Computed values

Al4GaPt [I41/amd, #141] by DFT-r2SCAN → absolute value of the nuclear quadrupole coupling constant of aluminum 7.86 MHz, highest pure quadrupole resonance frequency of aluminum 2.15 MHz
Ca2VO3 [P-3m1] by DFT-HSE06 → computed VBM–CBM gap 3.13 eV
Ca2Pt2GaGe3 [Cm] by DFT-r2SCAN → real relative permittivity (n² − k²) at 633 nm 1.4, optical dielectric constant (imaginary part, 633 nm) 14
Bi2Ca2CsK [P4mm, #99] by r²SCAN+rVV10 → me* in the ab plane 0.19 m0, electron effective mass me* along the c direction 0.26 m0
ErGePt [Pnma, #62] by DFT-r2SCAN → formation enthalpy -1.25 eV atom⁻¹
Fe8InTa3 [P3m1, #156] by DFT-r2SCAN → computed SOC-corrected band gap 0.00 eV
CaMg(SO4)2 [P-3m1] by DFT-r2SCAN → incompressibility K 78.8 GPa
Mn3InSb5 [P6/mmm] by DFT-r2SCAN (remark: elastically unstable) → elastic constant C11 72.7 GPa, elastic constant C12 27.9 GPa, elastic constant C13 14.6 GPa, elastic constant C33 43.5 GPa, elastic constant C44 -1.3 GPa
InSc4Zn3 [R-3m, #166] by DFT-r2SCAN → elastic constant C11 158 GPa, elastic constant C12 51.2 GPa, elastic constant C13 31.0 GPa, elastic constant C33 173 GPa, elastic constant C44 39.5 GPa, elastic constant C14 -23.5 GPa
TiAtCl2 [Amm2] by r²SCAN+U+rVV10 → a-axis hole mass mh,a 1.3 m0, effective mass of holes in the b direction 6.8 m0, mh* along c 12 m0
AlMoV3 [P-1, #2] by DFT-r2SCAN → 3d-projected local density of states at the Fermi level per eV per vanadium atom 0.94, 4d-projected local density of states at the Fermi level per eV per molybdenum atom 0.40, 3p-projected local density of states at the Fermi level per eV per aluminum atom 0.23
CeK2S4Tl [P2/m, #10] by r²SCAN+rVV10 → formation enthalpy -1.42 eV atom⁻¹
Zr2TiGe2 [P4/mbm] by DFT-r2SCAN → elastic shear modulus 88.4 GPa, E-modulus 217 GPa, Poisson's ratio 0.23, density 6.73 g cm⁻³, incompressibility K 134 GPa, elastic anisotropy index Aᵁ 0.20
GaNi8Pt3 [Cm, #8] by DFT-r2SCAN → density of states at the Fermi energy including spin-orbit interaction 0.86 per eV per atom
C10F14NNa [P-1, #2] by r²SCAN+rVV10 shifted to the HSE06 gap → refractive index at 589 nm in a direction 42° from the b axis 1.44, refractive index at 589 nm in a direction 20° from the a axis 1.62, refractive index at 589 nm at 24° to the c axis 1.69
Cu4GeSi3Y2 [P-4m2, #115] by DFT-r2SCAN → interband part of Im ε(ω) at a photon energy of 0.5 eV 53, interband part of Im ε(ω) at a photon energy of 0.75 eV 26, interband part of Im ε(ω) at a photon energy of 1 eV 18, interband part of Im ε(ω) at a photon energy of 1.25 eV 17, interband part of Im ε(ω) at a photon energy of 1.5 eV 18, interband part of Im ε(ω) at a photon energy of 2 eV 18
CoNiSi4 [P4/mmm, #123] by DFT-r2SCAN → unscreened intraband plasma energy 5.80 eV, lowest principal unscreened plasma frequency 5.54 eV, energy of the lowest-lying plasmon 20.60 eV, fraction of incident sunlight absorbed by an opaque specimen 49 %, daylight transmittance of a 10 nm film 42 %, spectral width of the hyperbolic regime 0.00 eV
YHf2Zn9 [R-3m] by DFT-r2SCAN → density of states at the Fermi energy 0.46 per eV per atom
BO8P2RbZn [P-1, #2] by DFT-r2SCAN → elastic constant C44 15.8 GPa, elastic constant C55 20.3 GPa, elastic constant C66 29.7 GPa, elastic constant C14 -0.8 GPa, elastic constant C15 -3.1 GPa, elastic constant C16 5.8 GPa
BeCdTe2 [Cm, #8] by DFT-HSE06 → computed VBM–CBM gap 2.48 eV
Hf6MnTe2 [P-62m, #189] by DFT-r2SCAN → density of states at the Fermi energy 0.49 per eV per atom
Bi4S9Y2 [P-3c1, #165] by r²SCAN+rVV10 → formation enthalpy -1.06 eV atom⁻¹
Sr2CaBiP [P4/mmm] by r²SCAN+rVV10 → slope of Eg versus pressure 50.7 meV/GPa, computed volume deformation potential of the band gap aV -1.83 eV, computed slope of the minimum direct gap vs. ln(V/V0) -1.83 eV, incompressibility K 36.1 GPa
K2Si4O9 (potassium tetrasilicate) [P63/m, #176] by r²SCAN shifted to the HSE06 gap → n∞ 1.60, electronic part of the relative permittivity (εel) 2.56, refractive index at a wavelength of 589 nm 1.61, birefringence Δn at long wavelengths 0.017, Δn(589 nm) 0.018, constringence 86; vs measured: K2Si4O9 (amorphous): refractive index = 1.495 (at 589 nm)